First-principles data

Calculations on an In atom (bonded to 5 O and 1 H; to 6 O without the defect; 2.37 Å from the defect) at an O vacancy holding one H (charge +1; as H on metal; the missing O was bonded to 3 In and 1 Ga; nearest metals Ga at 1.9 Å, In at 2.2 Å, In at 2.4 Å, In at 2.6 Å and Ga at 3.6 Å) in amorphous InGaZnO4 with HSE06 on r2SCAN geometries (remark: such values missed their lab check, which had only other elements; a learned potential made the glass) yield a quadrupole coupling C_Q of ¹¹⁵In of 302 MHz. Calculations on an In atom (bonded to 6 O; 3.84 Å from the defect) at an O vacancy holding two H (charge +2; as one H on metal and a hydroxyl; the missing O was bonded to 2 In and 2 Zn; nearest metals Zn at 1.9 Å, In at 2.2 Å, In at 2.2 Å, Zn at 2.6 Å and Zn at 3.5 Å) in amorphous In-Ga-Zn-O (In:Ga:Zn = 2:1:1) with HSE06 on r2SCAN geometries (remark: such values missed their lab check, which had only other elements; a learned potential made the glass) yield a quadrupole coupling C_Q of ¹¹⁵In of -114 MHz. With r2SCAN with semicore states, we obtain for an In atom (bonded to 5 O at 2.07 to 2.19 Å) in amorphous In-Ga-Zn-O (In:Ga:Zn = 4:2:3) (sample 5, generated by quenching, no defect introduced) (remark: such values missed their lab check, which had only other elements; a learned potential made the glass) a quadrupole coupling C_Q of ¹¹⁵In of 118 MHz. With HSE06 on r2SCAN geometries, we obtain for an In atom (bonded to 6 O; to 5 O without the defect; 2.69 Å from the defect) at interstitial H (charge -1; as a hydroxyl; nearest metals In at 2.7 Å, In at 2.7 Å, In at 2.7 Å, In at 2.8 Å and In at 2.9 Å) in In-Ga-O in the amorphous phase (In:Ga at. ratio 3:1) (remark: such values missed their lab check, which had only other elements; a learned potential made the glass; it may ionize in a larger cell; metals trap two of the electrons, and in HSE06 such forms are almost never as stable as charge +1) a quadrupole coupling C_Q of ¹¹⁵In of 111 MHz. Calculations on an In atom (bonded to 5 O; 3.96 Å from the defect) (the higher in coupling of 2 such) at an O vacancy (charge 0; the missing O was bonded to 3 In; nearest metals In at 1.9 Å, In at 2.4 Å, In at 3.1 Å, In at 3.7 Å and In at 3.8 Å) in amorphous In2O3 with LAK on r2SCAN geometries (remark: such values missed their lab check, which had only other elements; a learned potential made the glass; the structure isn't a minimum in HSE06; it may ionize in a larger cell; includes a lasting rearrangement of the glass) yield a quadrupole coupling C_Q of ¹¹⁵In of 282 MHz. With r2SCAN, we obtain for an In atom (bonded to 5 O; 3.66 Å from the defect) at interstitial H (charge +1; as a hydroxyl; nearest metals Zn at 2.3 Å, Zn at 2.5 Å, In at 2.7 Å, Ga at 2.9 Å and Ga at 3.0 Å) in amorphous In-Ga-Zn oxide (In:Ga:Zn = 2:2:1) (remark: such values missed their lab check, which had only other elements; a learned potential made the glass; includes a lasting rearrangement of the glass) a quadrupole coupling C_Q of ¹¹⁵In of 332 MHz and a field-gradient asymmetry η of 0.52.